Calculated properties

Crystal, Space group, System, Functional, Result
alpha-germanium telluride, -, substitutional In impurity at the Ge site (In_Ge), DD-RSH-CAM, "d_min(In–Te), q = -1 3.06 Å; distance of the In atom from the lattice site, charge -1 0.13 Å"
α-As2Te3, C2/m, "In on As's site, on the 4i site with 6 Te neighbours at a mean 2.87 Å", hybrid DFT (HSE06), "d_min(In–Te), q = 0 2.87 Å; distance of the In atom from the lattice site, charge 0 0.07 Å"